DFT results

formula; symmetry; method; shortest C–H distance [Å]; shortest C–O distance [Å]; d_NN(N–N) [Å]; shortest C–N distance [Å]; shortest Ag–O distance [Å]
AgC3O2N4H3; P-1, #2; r2SCAN+rVV10; 1.08; 1.25; 1.29; 1.32; 2.24